First-principles data

β-Si3N4(0001) with 6.0 NH2 and 6.0 NH per nm², then modified (added HF: 0.7 per nm²), recoil ejection of SiF(NH2) from the surface, kick along the outward normal to the group SiF(NH2) as a whole, which has 2 Si-N bonds to the surface and whose Si lies 1.57 Å below the highest atom, 1.50 nm² cell at 0 K, one trajectory after a recoil of 13.35 eV, the departing fragment being the kicked atoms with any ligands that hung on them, less any that have broken away by r²SCAN molecular dynamics (remark: may be off, as the trajectory didn't conserve energy well) → upward displacement of the departing fragment at t = 184.28 fs 3.51 Å, upward displacement of the departing fragment at t = 237.38 fs 4.01 Å